DFT results

Cu2ZnCl4 (I-42m)
functional: DFT-LDA
calculated lowest direct band-gap energy E_dir: 1.278 eV

TiAlSi (Cmcm)
functional: r2SCAN meta-GGA
heat of formation: -0.51 eV per atom